Calculated properties

crystal  space group  functional  N(EF) [per eV per atom]
Sc4SiTeSe2  P2/m  r2SCAN  0.42
VRuP  Pnma  r2SCAN  0.27
Ba3Zn2Ge4  C2/m  r2SCAN  0.22
Sc4NTe3  Cmmm  r2SCAN  0.59
Mo5Cr  Cmmm  r2SCAN  0.45
TaV5W6  Immm  r2SCAN  0.82
Ba2SrSbO6  R-3  r2SCAN  0.58
Ca8CuIn2  C2/m  r2SCAN  0.70
CaIrPtAl2  P4/nmm  r2SCAN  0.36
Na2Ti2Bi2O  I4/mmm  r2SCAN  0.25
ZrNb2Ir  F-43m  r2SCAN  0.68
HfIrCu  Cmcm  r2SCAN  0.58